Calculated properties

Within PBE+D3(BJ), NbSeTe (space group P3̄m1, No. 164) (remark: doubtful) is found to have an electronic density of states near the Fermi level (within about 0.4 eV) of 0.770 states/eV per atom. hexagonal Laves phase YRu₂ was studied in PBEsol, where its electronic density of states near the Fermi level (within about 0.4 eV) equals 1.097 states/eV per atom. MnFeNi₆ (space group Cmmm, No. 65) was studied in r2SCAN, where its electronic density of states near the Fermi level (within about 0.4 eV) equals 0.499 states/eV per atom, its electron spin polarization in an energy window around EF equals -39.54 % and its maximum site-projected spin moment equals 3.556 μ_B. Si₄GeC₂Sn (space group Pm, No. 6) (Pm ordered phase, 71% dissimilar pairs) was studied in LDA, where its electronic density of states near the Fermi level (within about 0.4 eV) equals 0.213 states/eV per atom.